compound	space group	method	remark	result
Sr2CaAsCl3	P4/mmm	r2SCAN+rVV10 shifted to the HSE06 gap	-	calculated absorption onset relative to the band gap 0.01 eV; lowest photon energy with direct absorption coefficient α_dir ≥ 10 μm⁻¹ 2.94 eV; direct-transition absorption coefficient α(589 nm) 0.00 per μm; maximum theoretical PV efficiency for a 0.5-micrometer-thick absorber (direct absorption only) 14.2 %
Sr2CoRuO6	C2/m	r2SCAN+U shifted to the HSE06 gap	-	calculated absorption onset relative to the band gap 0.27 eV; lowest photon energy with direct absorption coefficient α_dir ≥ 10 μm⁻¹ 2.49 eV; direct-transition absorption coefficient α(589 nm) 0.00 per μm; maximum theoretical PV efficiency for a 0.5-micrometer-thick absorber (direct absorption only) 12.8 %
Na2PrErSe4 (sodium praseodymium erbium selenide)	P2/m, #10	r2SCAN+rVV10 shifted to the HSE06 gap	4f levels left out	calculated absorption onset relative to the band gap 0.69 eV; lowest photon energy with direct absorption coefficient α_dir ≥ 10 μm⁻¹ 3.42 eV; direct-transition absorption coefficient α(589 nm) 0.00 per μm; maximum theoretical PV efficiency for a 0.5-micrometer-thick absorber (direct absorption only) 4.3 %
CuC3H6S3I	P-1	r2SCAN+rVV10 shifted to the HSE06 gap	-	calculated absorption onset relative to the band gap 0.24 eV; lowest photon energy with direct absorption coefficient α_dir ≥ 10 μm⁻¹ 2.83 eV; direct-transition absorption coefficient α(589 nm) 0.00 per μm; maximum theoretical PV efficiency for a 0.5-micrometer-thick absorber (direct absorption only) 12.0 %
Cs2KTaPo4	I-42m, #121	r2SCAN+rVV10 shifted to the HSE06 gap	-	calculated absorption onset relative to the band gap 0.02 eV; lowest photon energy with direct absorption coefficient α_dir ≥ 10 μm⁻¹ 2.27 eV; direct-transition absorption coefficient α(589 nm) 6.8 per μm; maximum theoretical PV efficiency for a 0.5-micrometer-thick absorber (direct absorption only) 26.7 %
K3PmTb2Te6 (potassium promethium terbium telluride)	C2/m, #12	r2SCAN+rVV10 shifted to the HSE06 gap	4f levels left out	calculated absorption onset relative to the band gap 0.91 eV; lowest photon energy with direct absorption coefficient α_dir ≥ 10 μm⁻¹ 2.88 eV; direct-transition absorption coefficient α(589 nm) 0.00 per μm; maximum theoretical PV efficiency for a 0.5-micrometer-thick absorber (direct absorption only) 4.7 %
TlHgO(PO4)	C2/c, #15	r2SCAN shifted to the HSE06 gap	-	calculated absorption onset relative to the band gap 0.91 eV; lowest photon energy with direct absorption coefficient α_dir ≥ 10 μm⁻¹ 4.42 eV; direct-transition absorption coefficient α(589 nm) 0.00 per μm; maximum theoretical PV efficiency for a 0.5-micrometer-thick absorber (direct absorption only) 4.2 %
AgCuF4	C2/c	r2SCAN shifted to the HSE06 gap	-	calculated absorption onset relative to the band gap 0.13 eV; lowest photon energy with direct absorption coefficient α_dir ≥ 10 μm⁻¹ 1.39 eV; direct-transition absorption coefficient α(589 nm) 50 per μm; maximum theoretical PV efficiency for a 0.5-micrometer-thick absorber (direct absorption only) 29.0 %
Li3SrCrN3 (lithium strontium chromium nitride)	R-3, #148	r2SCAN shifted to the HSE06 gap	-	calculated absorption onset relative to the band gap 0.02 eV; lowest photon energy with direct absorption coefficient α_dir ≥ 10 μm⁻¹ 1.91 eV; maximum theoretical PV efficiency for a 0.5-micrometer-thick absorber (direct absorption only) 24.9 %
Zr-Co-Ir-Bi compound Zr2CoIrBi2	Pm, #6	r2SCAN shifted to the HSE06 gap	-	calculated absorption onset relative to the band gap 0.34 eV; lowest photon energy with direct absorption coefficient α_dir ≥ 10 μm⁻¹ 1.93 eV; direct-transition absorption coefficient α(589 nm) 13 per μm; maximum theoretical PV efficiency for a 0.5-micrometer-thick absorber (direct absorption only) 23.4 %
NaSr2AcTe4 (sodium strontium actinium telluride)	P2/m, #10	r2SCAN+rVV10 shifted to the HSE06 gap	-	calculated absorption onset relative to the band gap 0.93 eV; lowest photon energy with direct absorption coefficient α_dir ≥ 10 μm⁻¹ 3.02 eV; direct-transition absorption coefficient α(589 nm) 0.0091 per μm; maximum theoretical PV efficiency for a 0.5-micrometer-thick absorber (direct absorption only) 5.6 %
BiAlO3 (bismuth aluminum oxide)	I4/mcm, #140	r2SCAN shifted to the HSE06 gap	-	calculated absorption onset relative to the band gap 0.06 eV; lowest photon energy with direct absorption coefficient α_dir ≥ 10 μm⁻¹ 3.83 eV; direct-transition absorption coefficient α(589 nm) 0.00 per μm; maximum theoretical PV efficiency for a 0.5-micrometer-thick absorber (direct absorption only) 8.1 %
bismuth telluride bromide	P63mc, #186	r2SCAN+rVV10 shifted to the HSE06 gap	-	calculated absorption onset relative to the band gap 0.25 eV; lowest photon energy with direct absorption coefficient α_dir ≥ 10 μm⁻¹ 2.53 eV; direct-transition absorption coefficient α(589 nm) 1.4 per μm; maximum theoretical PV efficiency for a 0.5-micrometer-thick absorber (direct absorption only) 21.6 %
ordered ZnSnAs1.5P0.5	C2, #5	r2SCAN+rVV10 shifted to the HSE06 gap	-	calculated absorption onset relative to the band gap 0.08 eV; lowest photon energy with direct absorption coefficient α_dir ≥ 10 μm⁻¹ 2.15 eV; direct-transition absorption coefficient α(589 nm) 9.0 per μm; maximum theoretical PV efficiency for a 0.5-micrometer-thick absorber (direct absorption only) 28.2 %
CdZnGeSe4	I-4	r2SCAN+rVV10 shifted to the HSE06 gap	-	calculated absorption onset relative to the band gap 0.06 eV; lowest photon energy with direct absorption coefficient α_dir ≥ 10 μm⁻¹ 2.69 eV; direct-transition absorption coefficient α(589 nm) 2.2 per μm; maximum theoretical PV efficiency for a 0.5-micrometer-thick absorber (direct absorption only) 23.2 %
Rb2Ag2ThTe4 (rubidium silver thorium telluride)	C2/m, #12	r2SCAN+rVV10 shifted to the HSE06 gap	-	calculated absorption onset relative to the band gap 0.84 eV; lowest photon energy with direct absorption coefficient α_dir ≥ 10 μm⁻¹ 2.68 eV; direct-transition absorption coefficient α(589 nm) 1.4 per μm; maximum theoretical PV efficiency for a 0.5-micrometer-thick absorber (direct absorption only) 12.8 %